Calculated properties

non-spin-polarized r2SCAN+rVV10//rev-vdW-DF2 predicts that CH2NH* → CH2N* + H* on Al3Ti(110) (remark: the same calculation in rev-vdW-DF2 missed its lab check; these minima needn't be the lowest) has a forward barrier from the local minimum just before the transition state of 0.807 eV and a reverse barrier from the local minimum just after the transition state of 0.675 eV.